Within HSE06, a near-interfacial H_i defect in the SiO$_2$-on-4H-SiC(11$\bar{2}$0) structure (2.2 Å deep in the amorphous SiO$_2$ measured from interface #1, number of O bonds 1 for charge +1 e and 1 for charge -1 e) (remark: one site in one model; shallow levels aren't counted; includes a wider rearrangement of the stack; the defect moves or rebonds away from this site; the H stays a proton, with its electrons on the stack's own atoms; its depth differs with its charge) is found to have a stable charge with the Fermi level at the VBM of 4H-SiC of 1 e and a stable charge with the Fermi level at the CBM of 4H-SiC of -1 e.